{"formula": "CoNb", "sg": "Pm-3m", "xc": "GGA-PBEsol", "density of states within about 0.4 eV of the Fermi energy [states/eV per atom]": 1.144, "maximum zone-centre vibrational frequency of the computational cell [cm^-1]": 205.9, "maximum spin magnetic moment on a single atom [Bohr magnetons]": 1.125}
{"formula": "NbMg14Na", "sg": "P-6m2", "xc": "GGA-PBEsol", "density of states within about 0.4 eV of the Fermi energy [states/eV per atom]": 0.544}
{"formula": "NbWCo4", "sg": "P-6m2", "xc": "r²SCAN", "density of states within about 0.4 eV of the Fermi energy [states/eV per atom]": 1.411}
{"formula": "ReMoS3Se", "sg": "Pm", "case": "biaxial ε_∥ = +1%, (001) plane", "xc": "GGA-PBE", "density of states within about 0.4 eV of the Fermi energy [states/eV per atom]": 0.429}
{"formula": "W3Ti2ZrN6", "sg": "P3m1", "xc": "r²SCAN", "density of states within about 0.4 eV of the Fermi energy [states/eV per atom]": 0.384}
{"formula": "BiInSe", "sg": "P3m1", "case": "+1.6% (0001) biaxial strain, out-of-plane dimension fixed", "xc": "PBE+D3(BJ)", "density of states within about 0.4 eV of the Fermi energy [states/eV per atom]": 0.534}
{"formula": "Al3Ga3N4As2", "sg": "Pmm2", "case": "-1% strain applied along the [010] axis", "xc": "GGA-PBEsol", "density of states within about 0.4 eV of the Fermi energy [states/eV per atom]": 0.151, "strain energy [meV/atom]": 0.453, "uniaxial normal stress (compression negative) [GPa]": -1.008}
{"formula": "V2TaNbO8", "sg": "Immm", "case": "+1.6% uniaxial strain along [001]", "xc": "GGA-PBE", "density of states within about 0.4 eV of the Fermi energy [states/eV per atom]": 0.507, "spin polarisation in the vicinity of the Fermi level [%]": 86.64, "maximum spin magnetic moment on a single atom [Bohr magnetons]": 1.677, "strain energy [meV/atom]": 2.495, "uniaxial normal stress (compression negative) [GPa]": 4.743}
{"formula": "NbTaN2", "sg": "Cm", "xc": "revTPSS", "density of states within about 0.4 eV of the Fermi energy [states/eV per atom]": 0.126}
{"formula": "TiTa2Hf2Se10", "sg": "P3m1", "case": "biaxial ε_∥ = +1.5%, (0001) plane", "xc": "optB88-vdW", "density of states within about 0.4 eV of the Fermi energy [states/eV per atom]": 0.355}
{"formula": "NbTiSi4", "sg": "Pmma", "xc": "GGA-PBEsol", "density of states within about 0.4 eV of the Fermi energy [states/eV per atom]": 0.358}
{"formula": "Zn3Ni4La2Ge3", "sg": "P6/mmm", "case": "biaxial ε_∥ = -1.2%, (0001) plane", "xc": "GGA-PBEsol", "density of states within about 0.4 eV of the Fermi energy [states/eV per atom]": 0.522, "strain energy [meV/atom]": 2.780, "avg. in-plane stress (+ = tension) [GPa]": -2.396}